First-principles data

At the RPBE level, manganese substituted for cobalt at the Σ11 (113)[1-10] symmetrical tilt grain boundary in fluorite-structured CoSi2 (one impurity atom per 0.94 nm²) (remark: not checked against measurements; the solute relaxes over 1 Å off that site) shows a solute segregation energy to the energetically preferred site from a substitutional site in bulk CoSi2 (negative if bound) of -0.99 eV.